Computed values

Within a learned potential (on structures that it relaxed and DFT didn't), rhombohedral ordered CaTe0.25Se0.75 [R-3m, #166] (ion: Se, by: vacancy, directions: 1) is found to have a migration barrier for Se by vacancies along the easiest path, by a learned potential of 1.70 eV.